| Formula | Space group | System | Theory | Calculated Eg [eV] |
|---|---|---|---|---|
| BaRh2In | R-3m, no. 166 | (11-20) facet, 11.5 Å film | DFT (PBEsol) | 0.0 |